Q: What does RPBE//rev-vdW-DF2 give for SiH3N(CH3)2 adsorbed on the Co/Si termination of CoSi2(110) (remark: the same calculation in rev-vdW-DF2 missed its lab check; an adsorbed state has a lower form, perhaps behind a barrier)?
A: The adsorption energy (negative if bound) is 0.11 eV and the formation energy (against CH4(g), NH3(g), SiH4(g) and H2(g)) is 2.24 eV.

Q: What does r2SCAN meta-GGA give for an O atom (bonded to 1 In and 2 Ga; 3.86 Å from the defect) at an O vacancy with one H 2.4 Å away (charge -1; as H on metal; the missing O was bonded to 3 Ga; the metals nearest to the vacant site are Ga at 1.4 Å, Zn at 2.0 Å, Ga at 2.3 Å, Zn at 3.0 Å and Ga at 3.2 Å) in amorphous phase of In-Ga-Zn-O with 1:2:1 cation stoichiometry (remark: not checked against measurements; a learned potential made the glass; metals trap two of the electrons, and in HSE06 such forms are almost never as stable as charge +1; without the cell's charged background, about 0.2 eV higher per unit of positive charge; with the core hole its sign may differ)?
A: The initial-state O 1s binding-energy shift (relative to its element's mean in the defect-free film) is -0.08 eV and the initial-state O 1s binding-energy shift (relative to the same atom without the defect) is 0.11 eV.

Task: estimate the r2SCAN-D4/SMD//B3LYP-D4 result for Ga–As bond cleavage in Ga(OH)2(H2O)-AsH2 (a cluster model of GaAs) by HF in aqueous solution (4 further explicit waters, etchant at 1 mol/L, an alternative to the lowest path found, direct path with no adduct) (remark: this method missed its lab check; the metal has fewer neighbors than in many solids, so may react far more easily than its film; the metal may hold too few waters; ωB97M-V's barriers on metals are below measured ones).
Answer: Gibbs energy barrier at 25 °C (largest rise from the reactants or any minimum reached first) 78.7 kJ/mol

Task: estimate the harmonic transition-state theory on r2SCAN+rVV10//rev-vdW-DF2 result for the reaction Ir(C2H4)2(Cp)* → Ir(C2H4)(Cp)* + C2H4* on Ir(111) (remark: the same calculation in rev-vdW-DF2 missed its lab check on barriers; an adsorbate's ring lies on the surface, and has nearly left its metal; only an estimate, as no saddle converged).
Answer: log10 of the backward rate constant in s⁻¹ (300 °C, per site at unit coverages) -20.7

Q: What does HSE06 hybrid DFT give for Al on Hf's site next to Al on Hf's site in monoclinic HfO2 (space group P21/c) (net spin 1 μB at charge -1 and 0 μB at charge -2, in a metastable form at charge -2) (remark: one charge is never the lowest (negative U); one vibration describes it poorly; from an extrapolated curve; such values missed their lab check)?
A: The Huang Rhys factor (charge -1, from the geometry of charge -2) is 28.

Task: estimate the LAK + Landauer transport result for Ru at the grain boundary of a Σ3 (110) twist bicrystal of bcc Mo (substituting for Mo, 2.37 solute atoms per nm²) (remark: the same calculation in r2SCAN missed its lab check on pure metals' clean boundaries; may not be converged).
Answer: specific resistance added to the clean boundary's 0.006 fΩ m², specific resistance 0.798 fΩ m², mean electron reflection probability 47.0 % and Landauer conductance per area 0.5891 ×10¹⁵ S/m²

Task: estimate the ωB97M-V/C-PCM//B3LYP-D4 result for the hydrolytic cleavage of Si(OH)F2-CH3 (model cluster for low-k SiOCH) at its Si–C bond with the aid of NH3 in aqueous medium (3 further explicit waters, etchant at 1 mol/L, associative path) (remark: this method missed its lab check).
Answer: Gibbs energy barrier at 25 °C (largest rise from the reactants or any minimum reached first) 154.4 kJ/mol and log10 of the Eyring rate per bond in s⁻¹ (25 °C, 1 mol/L of etchant) -14.3

Q: What does DD-RSH-CAM give for interstitial Mo in InAlP2 (space group P-4m2) (remark: a lower state may be missing; less sure for a partly filled d or f shell; a charge may not be stable; this method missed its lab check)?
A: The transition level above valence band (+3/+2) is 0.21 eV and the transition level below conduction band (+3/+2) is 2.16 eV.

Q: What does r2SCAN+rVV10 give for orthorhombic antipolar Hf0.5Zr0.5O2 (space group No. 61, Pbca) containing erbium on 6.25% of its cation sites and charge-balancing oxygen vacancies on 1.56% of its O sites (clamped to the polar phase's (001) plane at +2% biaxial strain, in its own lowest orientation, one quasi-random Hf15Zr15Er2O63 cell) (remark: not checked against measurements)?
A: The shortest edge of the pseudocubic cell is 4.953 Å, the middle edge of the pseudocubic cell is 5.156 Å and the longest edge of the pseudocubic cell is 5.366 Å.

Task: estimate the r2SCAN meta-GGA result for a Ge vacancy near the interface of GeO2 on Ge(001) (0.9 Å into the Ge from interface 1, at a site bonded to 2 Ge + 2 O) (remark: one site in one model; includes a wider rearrangement of the stack; the carrier is trapped on other atoms nearby; not converged with the cell's size; the same calculation in HSE06 missed its lab check).
Answer: effective correlation energy U (charge -2) 0.52 eV

Q: What does rev-vdW-DF2 give for H loss from adsorbed Si3H8 to give SiH3SiHSiH3* and H* on the Co/Si termination of CoSi(100) after preadsorption of 3.4 CO/nm² (1.17 nm² cell) (remark: not checked against measurements; it may split as it lands; an adsorbate has partly split)?
A: The reaction energy (each species adsorbed separately) is -1.03 eV.

Task: estimate the r2SCAN molecular dynamics result for the recoil ejection of Ni from the surface of bare NiAl(110) (kick along the outward normal to the Ni atom, which has 4 Ni-Ni and 6 Ni-Al bonds to the surface and lies 0.17 Å below the highest atom, 0.92 nm² cell at 0 K, one trajectory after a recoil of 6.227 eV).
Answer: kinetic energy of the Ni along the normal (at 13.19 fs) 5.52 eV, kinetic energy of the Ni along the normal (at 24.08 fs) 4.71 eV, kinetic energy of the Ni along the normal (at 38.38 fs) 3.82 eV, kinetic energy of the Ni along the normal (at 51.74 fs) 2.90 eV, kinetic energy of the Ni along the normal (at 71.09 fs) 1.74 eV and kinetic energy of the Ni along the normal (at 94.34 fs) 0.93 eV

Q: What does BEEF-vdW on rev-vdW-DF2 geometries give for an ordered monolayer of the carboxylic acid C12H24O2 (R-COOH → RCOO* + H*, R = undecyl, H* on a surface anion) on uncovered (110) surface of SnO2 with the rutile structure (4.66 molecules per nm², 2 per cell) (remark: this kind of calculation missed its lab check; sensitive to the slab's thickness; such changes were mostly too negative; not every molecule is bonded to the surface; protons moved, so the layer isn't quite the equation's product)?
A: The change in work function on coating (the step in the vacuum level, with no band bending) is -2.00 eV.

Task: estimate the r2SCAN-D4//ωB97X-D3(BJ) result for the gas-phase oxidative addition Ru(Me-amd)2(CO) + CH4 → RuH(Me-amd)2(CH3)(CO) (Me-amd: N,N'-dimethylacetamidinate) (remark: the same calculation in ωB97M-V missed its lab check on transition metals' reaction enthalpies; a species has a lower, rearranged form; the path may end in a higher isomer of the product).
Answer: reaction enthalpy at 298 K 61.7 kJ/mol

Q: What does DFT-LDA give for t-phase ZrO2 (space group P42/nmc) with 6.25 cation% Sr and 6.25 cation% W (stress-free, one quasi-random Zr28Sr2W2O64 cell) (remark: not checked against measurements)?
A: The mean optical permittivity is 5.57.

Q: What does r2SCAN meta-GGA give for an In atom (bonded to 6 O; to 5 O without the defect; 2.60 Å from the defect) at interstitial H (charge +1; as a hydroxyl; nearest metals Ga at 2.4 Å, In at 2.6 Å, Zn at 2.7 Å, Ga at 2.9 Å and Zn at 3.4 Å) in amorphous InGaZnO4 of low density (5.24 g/cm³) (remark: not checked against measurements; a learned potential made the glass; without the cell's charged background, about 0.2 eV higher per unit of positive charge; with the core hole its sign may differ)?
A: The initial-state In 1s binding-energy shift (relative to its element's mean in the defect-free film) is 0.19 eV and the initial-state In 1s binding-energy shift (relative to the same atom without the defect) is 0.33 eV.

Q: What does transition-state theory on HSE06-D3(BJ)//r2SCAN+rVV10 give for the reaction O-V(NMe2)3* + H2O → O-V(NMe2)2(OH)* + HNMe2 (co-reactant's ligand exchange; following O-H* + V(NMe2)4 → O-V(NMe2)3* + HNMe2; the grafted V is bonded to one O of the surface) on hydroxylated (101) surface of α-cristobalite SiO2, 4.9 OH nm⁻², all single silanols (1.63 nm² cell) (remark: r2SCAN+rVV10 missed its lab check on barriers; the products lie above the transition state; the reference surface isn't in its lowest form; the reference surface relaxed to a lower form)?
A: The log10 of the rate of crossing the barrier in s⁻¹ (from the gas at 1 Torr, per free site, 100 °C) is 2.7, the log10 of the rate of crossing the barrier in s⁻¹ (from the gas at 1 Torr, per free site, 200 °C) is 2.3, the log10 of the rate of crossing the barrier in s⁻¹ (from the gas at 1 Torr, per free site, 300 °C) is 2.1, the log10 of the rate of crossing the barrier in s⁻¹ (from the gas at 1 Torr, per free site, 400 °C) is 1.9, the log10 of the rate constant of crossing the barrier in s⁻¹ (from the adsorbed state, 100 °C) is 7.7 and the log10 of the rate constant of crossing the barrier in s⁻¹ (from the adsorbed state, 200 °C) is 8.6.

Q: What does PBEsol + Landauer transport give for the Ni-decorated Σ7(321)/[-111] STGB in fcc-Cu (substituting for Cu, 4.18 solute atoms per nm²) (remark: the same calculation in r2SCAN missed its lab check on pure metals' clean boundaries; the solute hardly binds there; the solute's site lies off the boundary plane; may not be converged)?
A: The specific resistance added to the clean boundary's is 0.065 fΩ m², the specific resistance is 0.220 fΩ m², the mean electron reflection probability is 20.1 % and the Landauer conductance per area is 0.9152 ×10¹⁵ S/m².

Q: What does r2SCAN ΔSCF on r2SCAN+rVV10 geometries give for an O atom (bonded to Mo; accepting 2 H bonds from O; one of 2 alike) of intact adsorbed MoO2Cl2 on AlN(0001) with 0.75 ML OH and 0.25 ML H2O together capping every top Al atom (coverage 1.00 per nm²) (remark: its lab check passed, but had no case like this; the slab has an unscreened polarization field; the surface is metastable, as it has a lower form; the slab's own field lowers the top's lines by roughly 0.55 eV against the substrate's; less sure, as electrons probably drifted into a level that the hole pulls down)?
A: The core-level O 1s binding energy (from the vacuum level of the adsorbate-free surface, calibrated to one measured line) is 536.33 eV.

Q: What does DD-PBE0 on HSE06 geometries give for the Ta–Si complex (Ta_Zr–Si_Zr) in monoclinic ZrO2 (charge 0, spin 1/2, about C1 symmetry, nucleus: O with 1 Si at 1.66 Å and 2 Zr at 2.14 to 2.20 Å, 1.66 Å from the atom with the most spin) (remark: this charge is never the stable one)?
A: The isotropic ¹⁷O hyperfine coupling a is -64.3 MHz, the axial ¹⁷O hyperfine coupling b (A∥ = a + 2b) is -8.75 MHz, the quadrupole coupling eQVzz/h of ¹⁷O is -3.29 MHz and the net spin on the atom (in its Voronoi cell) is 0.055 electrons.

Task: estimate the r2SCAN meta-GGA result for hydrogen interstitial defect in amorphous In-Si-Zn oxide of metal composition In:Si:Zn = 3:1:2 (charge -1, as a hydroxyl whose O is bonded to In at 2.12 Å, In at 2.13 Å, with the next O 2.3 Å from H) (remark: a learned potential made the glass; this method's wavenumbers just missed their lab check).
Answer: harmonic O-H stretch wavenumber 3713 cm-1, O-H bond length 0.968 Å and Bader charge of H 0.57 e

Q: What does r2SCAN+rVV10//rev-vdW-DF2 give for CH3 on Ru/Si-terminated RuSi(110) (CsCl type) with 14.4 Si/nm² precoverage (0.97 nm² cell) (remark: the same calculation in rev-vdW-DF2 missed its lab check on clean surfaces; the surface itself rearranges; the layer rearranges into a higher form than its reference, and a lower one may exist)?
A: The adsorption energy (negative if bound) is -2.38 eV and the change in adsorption energy from the clean surface (positive if weaker) is -0.70 eV.

Q: What does DFT (PBEsol) give for hexagonal HfB2 (space group P6/mmm) (AlB2-type structure, in tension along [2-1-10], other stresses relaxed) (remark: past the first instability in r2SCAN)?
A: The true tensile stress (at 27.5% tensile strain) is 65.1 GPa, the true tensile stress (at 30% tensile strain) is 64.6 GPa and the true tensile stress (at 32.5% tensile strain) is 63.3 GPa.

Q: What does RPBE//r2SCAN+rVV10 give for the removal of one surface atom as LaF3(g) on initially bare hexagonal La2O3(0001), after adsorbing 7.5 HF per nm² (1.20 nm² cell) (remark: not checked against measurements; a rebuilt layer, which a real surface needn't reach; an upper bound)?
A: The removal energy (at the easiest site found, with any ligands taken from the surface) is 5.25 eV.